DFT results

## bare θ-TaN(0001), ending in Ta, Mo atom (in Cl2Mo; bonded to 2 Cl, and to 3 Ta of the surface) of reacted MoCl5 (split into Cl2Mo (on Ta) and 3 × Cl (on Ta)), adsorption density 1.12 nm⁻²
r²SCAN+rVV10 results
remark: the surface is metastable, as it has a lower form; other products may be lower
shortest bond length Mo-Cl: 2.31 Å
longest bond length Mo-Cl: 2.39 Å
shortest bond length Mo-Ta (to the surface): 2.55 Å
longest bond length Mo-Ta (to the surface): 2.98 Å
height above the adsorbate-free surface's top heavy atom: 2.1 Å